Calculated properties

Task: estimate the DFT-PBEsol result for P substituting for S in β-NaS (P63/mmc) (under +1% of biaxial strain in the (0001) plane, 1 in 16).
Answer: substitution energy 1.78 eV

Q: What does DFT-PBEsol give for the (110) surface of FePtNi2 (Imma) (4.2 Å film)?
A: The mean distance to the nearest neighbour is 2.445 Å, the distance between the film's outermost nuclei is 2.197 Å and the shortest distance between two atoms is 2.410 Å.

Task: estimate the DFT-PBE result for the (010) surface of CdZnO$_2$ (Pmc2$_1$, orthorhombic) (12.1 Å thin film).
Answer: mean distance to the nearest neighbour 2.032 Å, distance between the film's outermost nuclei 9.960 Å and shortest distance between two atoms 1.971 Å

Q: What does DFT-PBEsol give for CuCd$_2$ScS$_4$ (I$\bar{4}$2m, tetragonal)?
A: The hole mass (harmonic mean over directions) is 1.923 m_e and the highest zone-centre vibration of the computed cell is 343.8 cm⁻¹.

Task: estimate the PET-OMat-S (machine-learned potential) result for Sc2InAl2N5 (R-3m).
Answer: shear modulus (Hill average) 120.6 GPa, Young's modulus (Hill average) 301.2 GPa, elastic constant C11 388.0 GPa, elastic constant C12 134.4 GPa, elastic constant C13 78.33 GPa and elastic constant C33 439.1 GPa

Q: What does DFT-PBEsol give for the (010) surface of TiMoSi2 (P-6m2) (5.8 Å film)?
A: The density of states within about 0.2 eV of the Fermi level is 1.011 states/eV per atom.

Task: estimate the DFT (LDA) result for the (010) surface of Ni$_3$In$_2$Sb$_2$ (Cm, monoclinic) (8.1 Å thin film).
Answer: calculated band gap 0.00 eV

Q: What does DFT (LDA) give for ScAlN$_2$ (Pmmn, orthorhombic) (remark: doubtful)?
A: The static dielectric constant is 41.0.

Q: What does DFT-PBEsol give for Bi incorporated on the Sb sublattice (BiSb) in BaPtSb (P$\bar{6}$m2, hexagonal) (1 out of 8)?
A: The substitution energy is 0.61 eV.

Task: estimate the HSE06@PBE result for the (100) surface of CsNa$_2$BO$_3$ (Pmmn, orthorhombic) (11.7 Å thin film).
Answer: electron affinity 1.54 eV

Task: estimate the DFT-PBEsol result for the (11$\bar{2}$0) surface of CdMgSSe (R3m, rhombohedral) (8.3 Å thin film).
Answer: mean distance to the nearest neighbour 2.463 Å, distance between the film's outermost nuclei 6.994 Å and shortest distance between two atoms 2.384 Å

Q: What does DFT-r2SCAN give for the neutral As vacancy (VAs) (site 4 of 6) in InGa$_5$As$_6$ (P1, triclinic) (supercell of 24 atoms)?
A: The mean outward shift of the defect site's first shell of neighbours is -0.061 Å and the largest shift of a host atom is 0.489 Å.

Task: estimate the DFT-PBE result for a 2D form of Hf$_2$Sn$_2$Se$_5$S$_3$.
Answer: energy of mixing from HfSnSe4 and HfSnS4 as such sheets -4.478 meV/atom

Task: estimate the DFT-PBE result for Si substituting for Al (site 2 of 3) in Ni2Al5 (R-3m) (1 in 20) (remark: doubtful: it includes the strain energy of another functional's geometry).
Answer: substitution energy 0.29 eV

Task: estimate the DFT (LDA) result for the (110) surface of Ta$_2$O$_5$ (Cmmm, orthorhombic) (3.7 Å thin film).
Answer: surface energy 0.78 J/m²

Q: What does MS2 give for Ge incorporated on the As sublattice (GeAs) in Ga$_4$P$_3$As (P3m1, trigonal) (1 out of 4) (remark: doubtful: the moment doesn't fit the electron count, so bands are partly filled on this k-mesh)?
A: The net spin moment of the cell is 0.553 μB and the largest spin moment on one atom is 0.059 μB.